[rev-vdW-DF2//r2SCAN+rVV10] amorphous SiO2 with 4.1 OH per 100 Å² of surface, reaction CHO2* + H2O → HCOOH + OH* at a full inhibitor layer of HCOOH (bound by HCOOH + OH* → CHO2* + H2O; 4.1 per nm²), 1.45 nm² supercell (remark: r2SCAN+rVV10 missed its lab check on layers' densities and losses; one patch of a glass that a learned potential made; the reference surface relaxed to a lower form; the slab has a lower form): activation barrier (from the adsorbed state) = 0.33 eV, transition-state energy (relative to the separated reactants) = -0.18 eV, reaction energy (from the separated reactants to the adsorbed products) = -0.74 eV, reaction energy (from the separated reactants to the separated products) = -0.30 eV, desorption energy of the gaseous product = 0.44 eV
[RPBE//r2SCAN+rVV10] dimer-reconstructed Si(100)-(2×1) surface with each dimer atom capped by one F, etch step F2(g) → F (on a further Ge and a further Si) + F (on a further Si), with the surface's Ge-Si parted (the first reaction of F2 near the Si-Ge back bond of (*Ge)SiF3; once the site has reacted with 2 F2; Ge in place of three of the site's Si neighbours), 1.18 nm² surface cell (remark: r2SCAN+rVV10 missed its lab check on barriers; a lower path may exist; another bond may react more easily; the saddle may be that of another motion): activation barrier (from the adsorbed state) = 0.33 eV, transition-state energy (relative to the separated reactants) = 0.46 eV, reverse barrier = 5.38 eV, overall barrier (largest rise from any state to a later one) = 0.46 eV